Computed values

La8AuGaAl6O24 (P-1, No. 2) | r2SCANh | volume: 11 Å³/atom
Ba4Fe3Ti(SO4)8 (P-1) | r2SCAN+U (remark: the magnetic order is undecided) | largest atomic moment: 3.50 μB | magnetisation: 0.18 T | lead of parallel spins over the best other order: -1 meV per magnetic atom
Ba2WO5 (Pnma, No. 62) | DFT-r2SCAN | net magnetic moment: 0.0 μB/atom
HgBeF4 (I4_1/amd, No. 141) | DFT-r2SCAN | bulk modulus: 82 GPa